Q: What does MACE-MPA-0 (machine-learned potential) give for CoFeGa (space group I4mm, tetragonal)?
A: The B$_{0}$ is 157 GPa.

Q: What does GGA-PBEsol give for Au$_{6}$InSb (space group P$\bar{6}$m2, hexagonal)?
A: The B$_{0}$ is 131 GPa.

Q: What does MACE-MPA-0 (machine-learned potential) give for Cu$_{4}$S$_{4}$Zr (space group I$\bar{4}$2m, tetragonal)?
A: The B$_{0}$ is 69 GPa.

Task: estimate the PET-OMAD-S (machine-learned potential) result for NbV3Ir4 (space group I4/mmm).
Answer: B$_{0}$ 274 GPa

Q: What does GGA-PBEsol give for MgN$_{6}$ (space group Fddd, orthorhombic) (remark: doubtful: it relaxed to a cell whose proportions differ from the given one's by over 8%)?
A: The B$_{0}$ is 10 GPa.

Q: What does GGA-PBEsol give for Ge$_{2}$MnVZr$_{2}$ (space group P$\bar{4}$m2, tetragonal) (remark: doubtful)?
A: The B$_{0}$ is 149 GPa.

Task: estimate the GGA-PBEsol result for LaLuO$_{3}$ (space group C2/m, monoclinic).
Answer: B$_{0}$ 132 GPa

Task: estimate the PET-OMat-S (machine-learned potential) result for AgCoLa$_{2}$ (space group P2$_{1}$/m, monoclinic) (remark: doubtful: it relaxed to a cell whose proportions differ from the given one's by over 8%).
Answer: B$_{0}$ 46 GPa

In the lab, W (Im-3m) shows a bulk modulus of 311 GPa (bcc, single crystal, 300 K, adiabatic).
Task: estimate the SG4 result for body-centered cubic W.
Answer: B$_{0}$ 327 GPa

Q: What does r²SCAN give for CoNbSi (space group F$\bar{4}$3m, cubic)?
A: The B$_{0}$ is 207 GPa.

Q: What does PET-MAD-S 1.6 (machine-learned potential) give for AlAsB$_{2}$P$_{2}$ (space group C2, monoclinic)?
A: The B$_{0}$ is 117 GPa.

Q: What does PET-MAD-S 1.6 (machine-learned potential) give for F$_{5}$Fr$_{2}$OV (space group I4mm, tetragonal)?
A: The B$_{0}$ is 27 GPa.

Q: What does PET-OMAD-S (machine-learned potential) give for NbW2Mo4 (space group I4mm)?
A: The B$_{0}$ is 252 GPa.

Q: What does GGA-PBEsol give for ordered In$_{0.5}$Al$_{0.25}$Ga$_{0.25}$Se (space group P1, triclinic)?
A: The B$_{0}$ is 23 GPa.

Q: What does r²SCAN give for Sr2YAgSe4 (space group P2/m)?
A: The B$_{0}$ is 54 GPa.

Task: estimate the GGA-PBEsol result for Al$_{4}$InNi$_{8}$SnY$_{2}$ (space group C2/m, monoclinic).
Answer: B$_{0}$ 101 GPa